Calculated properties

r²SCAN predicts that an In atom (with a share of the trapped electrons; neighbours O at 2.07, 2.22, 2.26 and 2.28 Å; nearest metal In at 2.83 Å; 1.9 Å from the defect) at an O vacancy holding one H (charge -1; as H on metal; the missing O was bonded to 3 In and 1 Zn; nearest metals In at 1.9 Å, Zn at 2.2 Å, In at 2.3 Å, In at 2.5 Å and Ga at 3.2 Å) in amorphous In-Ga-Zn oxide (In:Ga:Zn = 4:1:1) (remark: not checked against measurements; a learned potential made the glass; it may ionize in a larger cell; metals trap two of the electrons, and in HSE06 such forms are almost never as stable as charge +1; without the cell's charged background, about 0.2 eV higher per unit of positive charge; with the core hole its sign may differ) has an initial-state In 1s core-level binding energy shift relative to the In average in the defect-free film of -0.09 eV and an initial-state indium 1s core-electron binding energy minus that of the same atom without the defect of 0.36 eV. r²SCAN predicts that an In atom (bonded to 5 O and 1 H; to 6 O without the defect; 1.93 Å from the defect) at an O vacancy with one H 3.0 Å away (charge -1; as H on metal; the missing O was bonded to 1 In, 1 Ga and 1 Zn; the metals nearest to the vacant site are Zn at 1.6 Å, In at 2.0 Å, Ga at 2.5 Å, Zn at 3.1 Å and Zn at 3.5 Å) in amorphous InGaZnO4 (cooled at 270 K/ps) (remark: not checked against measurements; a learned potential made the glass; it may ionize in a larger cell; metals trap two of the electrons, and in HSE06 such forms are almost never as stable as charge +1; includes a lasting rearrangement of the glass; without the cell's charged background, about 0.2 eV higher per unit of positive charge; with the core hole its sign may differ) has an initial-state In 1s core-level binding energy shift relative to the In average in the defect-free film of 0.22 eV and an initial-state indium 1s core-electron binding energy minus that of the same atom without the defect of 0.58 eV. r²SCAN predicts that an In atom (bonded to 5 O; 3.92 Å from the defect) at interstitial H (charge -1; as H on metal; nearest metals In at 1.8 Å, In at 1.9 Å, In at 2.1 Å, Zn at 3.1 Å and In at 3.4 Å) in amorphous indium zinc oxide with an atomic In:Zn ratio of 5:1 (remark: not checked against measurements; a learned potential made the glass; the structure isn't a minimum in HSE06; usually not the lowest form at this charge; without the cell's charged background, about 0.2 eV higher per unit of positive charge; with the core hole its sign may differ) has an initial-state In 1s core-level binding energy shift relative to the In average in the defect-free film of 0.36 eV and an initial-state indium 1s core-electron binding energy minus that of the same atom without the defect of 0.07 eV. r²SCAN predicts that an In atom (bonded to 6 O; to 5 O without the defect; 3.46 Å from the defect) at an O vacancy (charge 0; the missing O was bonded to 1 In and 2 Ga; nearest metals In at 1.3 Å, Ga at 1.6 Å, In at 3.5 Å, Ga at 3.5 Å and Ga at 3.5 Å) in amorphous In-Ga oxide (In:Ga = 1:1) (remark: not checked against measurements; a learned potential made the glass; includes a lasting rearrangement of the glass; with the core hole its sign may differ) has an initial-state In 1s core-level binding energy shift relative to the In average in the defect-free film of -0.12 eV and an initial-state indium 1s core-electron binding energy minus that of the same atom without the defect of 0.09 eV. r²SCAN predicts that an In atom (bonded to 6 O; 3.07 Å from the defect) at an O vacancy with one H 2.2 Å away (charge -1; as H on metal; the missing O was bonded to 2 In and 1 Zn; the metals nearest to the vacant site are In at 1.6 Å, Zn at 1.7 Å, In at 2.4 Å, Ga at 3.3 Å and In at 3.5 Å) in amorphous In-Ga-Zn oxide (In:Ga:Zn = 3:1:1) (remark: not checked against measurements; a learned potential made the glass; it may ionize in a larger cell; metals trap two of the electrons, and in HSE06 such forms are almost never as stable as charge +1; without the cell's charged background, about 0.2 eV higher per unit of positive charge; with the core hole its sign may differ) has an initial-state In 1s core-level binding energy shift relative to the In average in the defect-free film of 0.23 eV and an initial-state indium 1s core-electron binding energy minus that of the same atom without the defect of -0.01 eV. r²SCAN predicts that an In atom (bonded to 6 O; 2.93 Å from the defect) at interstitial H (charge +1; as a hydroxyl; nearest metals In at 2.6 Å, In at 2.7 Å, In at 2.7 Å, In at 2.9 Å and In at 2.9 Å) in amorphous-phase In2O3 (remark: not checked against measurements; a learned potential made the glass; without the cell's charged background, about 0.2 eV higher per unit of positive charge; with the core hole its sign may differ) has an initial-state In 1s core-level binding energy shift relative to the In average in the defect-free film of -0.13 eV and an initial-state indium 1s core-electron binding energy minus that of the same atom without the defect of 0.08 eV. r²SCAN gives an In atom (bonded to 6 O; 3.72 Å from the defect) at an O vacancy with one H 3.3 Å away (charge -1; as H on metal; the missing O was bonded to 2 Ga and 1 Zn; the metals nearest to the vacant site are Ga at 1.6 Å, In at 2.0 Å, Ga at 2.2 Å, Zn at 3.3 Å and In at 3.7 Å) in amorphous In-Ga-Zn-O (In:Ga:Zn = 10:1:1) (remark: not checked against measurements; a learned potential made the glass; it may ionize in a larger cell; metals trap two of the electrons, and in HSE06 such forms are almost never as stable as charge +1; includes a lasting rearrangement of the glass; without the cell's charged background, about 0.2 eV higher per unit of positive charge; with the core hole its sign may differ) an initial-state In 1s core-level binding energy shift relative to the In average in the defect-free film of 0.05 eV and an initial-state indium 1s core-electron binding energy minus that of the same atom without the defect of -0.07 eV. r²SCAN predicts that an In atom (bonded to 5 O; 2.49 Å from the defect) at interstitial H (charge +1; as a hydroxyl; nearest metals In at 2.5 Å, In at 2.5 Å, In at 2.8 Å, In at 3.0 Å and In at 3.1 Å) in amorphous indium gallium oxide with an atomic In:Ga ratio of 2:1 (remark: not checked against measurements; a learned potential made the glass; without the cell's charged background, about 0.2 eV higher per unit of positive charge; with the core hole its sign may differ) has an initial-state In 1s core-level binding energy shift relative to the In average in the defect-free film of -0.08 eV and an initial-state indium 1s core-electron binding energy minus that of the same atom without the defect of 0.31 eV. r²SCAN gives an In atom (bonded to 7 O; 3.45 Å from the defect) at an O vacancy holding two H (charge +2; as one H on metal and a hydroxyl; the missing O was bonded to 2 Ga; nearest metals Ga at 1.8 Å, Ga at 2.0 Å, Ga at 2.7 Å, In at 3.3 Å and In at 3.5 Å) in amorphous indium gallium oxide with an atomic In:Ga ratio of 1:2 (remark: not checked against measurements; a learned potential made the glass; without the cell's charged background, about 0.2 eV higher per unit of positive charge; with the core hole its sign may differ) an initial-state In 1s core-level binding energy shift relative to the In average in the defect-free film of -0.06 eV and an initial-state indium 1s core-electron binding energy minus that of the same atom without the defect of 0.05 eV. r²SCAN predicts that an In atom (bonded to 6 O; 2.49 Å from the defect) at interstitial H (charge +1; as a hydroxyl; nearest metals In at 2.5 Å, In at 2.6 Å, Zn at 2.6 Å, In at 2.7 Å and Zn at 2.7 Å) in amorphous In-Ga-Zn-O (In:Ga:Zn = 5:1:3) (remark: not checked against measurements; a learned potential made the glass; without the cell's charged background, about 0.2 eV higher per unit of positive charge; with the core hole its sign may differ) has an initial-state In 1s core-level binding energy shift relative to the In average in the defect-free film of -0.05 eV and an initial-state indium 1s core-electron binding energy minus that of the same atom without the defect of -0.08 eV. r²SCAN predicts that an In atom (neighbours O at 2.07, 2.12, 2.25, 2.25 and 2.35 Å; nearest metal Ga at 3.24 Å; 3.9 Å from the defect) at an O vacancy (charge +2; the missing O was bonded to 2 In and 1 Ga; nearest metals Ga at 2.0 Å, In at 2.5 Å, In at 3.0 Å, In at 3.2 Å and Ga at 3.4 Å) in amorphous indium gallium oxide with an atomic In:Ga ratio of 3:1 (remark: not checked against measurements; a learned potential made the glass; includes a lasting rearrangement of the glass; without the cell's charged background, about 0.2 eV higher per unit of positive charge; with the core hole its sign may differ) has an initial-state In 1s core-level binding energy shift relative to the In average in the defect-free film of 0.61 eV and an initial-state indium 1s core-electron binding energy minus that of the same atom without the defect of 0.43 eV. r²SCAN gives an In atom (with a share of the trapped electrons; neighbours O at 2.12, 2.16, 2.24 and 2.26 Å; nearest metal In at 2.92 Å; 2.81 Å from the defect) at interstitial H (charge -1; as a hydroxyl; nearest metals Zn at 2.5 Å, Zn at 2.6 Å, Zn at 2.6 Å, In at 2.7 Å and In at 2.8 Å) in amorphous indium zinc oxide with an atomic In:Zn ratio of 2:1 (remark: not checked against measurements; a learned potential made the glass; it may ionize in a larger cell; metals trap two of the electrons, and in HSE06 such forms are almost never as stable as charge +1; without the cell's charged background, about 0.2 eV higher per unit of positive charge; with the core hole its sign may differ) an initial-state In 1s core-level binding energy shift relative to the In average in the defect-free film of 0.46 eV and an initial-state indium 1s core-electron binding energy minus that of the same atom without the defect of 0.21 eV. r²SCAN predicts that an In atom (bonded to 5 O; 3.71 Å from the defect) at an O vacancy (charge +2; the missing O was bonded to 1 In, 1 Ga and 1 Zn; nearest metals Ga at 2.2 Å, In at 2.5 Å, Zn at 2.6 Å, In at 3.1 Å and Ga at 3.5 Å) in amorphous In-Ga-Zn-O (In:Ga:Zn = 3:2:1) (remark: not checked against measurements; a learned potential made the glass; without the cell's charged background, about 0.2 eV higher per unit of positive charge; with the core hole its sign may differ) has an initial-state In 1s core-level binding energy shift relative to the In average in the defect-free film of 0.56 eV and an initial-state indium 1s core-electron binding energy minus that of the same atom without the defect of 0.40 eV.